| crystal | space group | method | result |
|---|---|---|---|
| Na5O16W4Y | I41/a, #88 | r²SCAN | average Bader volume of Na 8.8 Å³; average Bader volume of Y 12.0 Å³; average Bader volume of W 10.6 Å³; average Bader volume of O 16.6 Å³ |
| half-Heusler FeTeTi | - | r²SCAN | average Bader volume of Fe 14.3 Å³; average Bader volume of Ti 10.8 Å³; average Bader volume of Te 24.8 Å³ |
| In4IrNiY2 | Amm2, #38 | r²SCAN | average Bader volume of Y 16.6 Å³; average Bader volume of Ni 18.3 Å³; average Bader volume of Ir 26.4 Å³; average Bader volume of In 23.0 Å³ |
| ordered Ca2Mg0.5Zn2.5 | P4/mmm, #123 | r²SCAN | average Bader volume of Ca 15.3 Å³; average Bader volume of Mg 7.9 Å³; average Bader volume of Zn 32.1 Å³ |
| As2NiO6 | P-31m, #162 | r2SCAN+U | average Bader volume of Ni 9.2 Å³; average Bader volume of As 5.7 Å³; average Bader volume of O 11.2 Å³ |
| Cs2EuF6 | P-3m1 | r²SCAN | average Bader volume of Cs 34.0 Å³; average Bader volume of Eu 13.8 Å³; average Bader volume of F 16.8 Å³ |
| K3Ge(OH)S3·H2O | P-1, #2 | r²SCAN | average Bader volume of K 21.7 Å³; average Bader volume of Ge 11.8 Å³; average Bader volume of O 19.6 Å³; average Bader volume of H 2.3 Å³; average Bader volume of S 36.3 Å³ |
| O8TlUV2 | P-3m1, #164 | r2SCAN+U | average Bader volume of Tl 30.4 Å³; average Bader volume of U 15.6 Å³; average Bader volume of V 7.9 Å³; average Bader volume of O 18.5 Å³ |